## monoclinic GeN (space group P2_1/m)
r²SCAN results
ρ_calc: 5.30 g/cm^3
decomposition energy (negative if stable): 64 meV atom⁻¹
DOS(EF): 0.03 per eV per atom

## InCr2BS6 (space group R-3)
r2SCAN+rVV10 results
total magnetic moment per atom: 0.0 μB per atom

## orthorhombic Al2S5SrZn (space group P2_12_12_1)
r²SCAN results
ΔEf: -1.4 eV per atom

## tetragonal MgTe (space group P4/nmm)
r2SCAN+rVV10 results
incompressibility: 18 GPa

## cubic Al3Co8Fe4P (space group Pm-3m)
r²SCAN results
total magnetic moment per atom: 1.4 μB per atom

## tetragonal InO (space group I4/mmm)
r²SCAN results
ρ_calc: 5.96 g/cm^3
cohesive energy: 4.17 eV per atom

## Cu3Mn3O8 (space group P43212)
r2SCAN+rVV10 results
ρ_calc: 5.78 g/cm^3
cohesive energy: 4.83 eV per atom

## Cr2Se3S (space group Pm)
r2SCAN+rVV10 results
total magnetic moment per atom: 0.8 μB per atom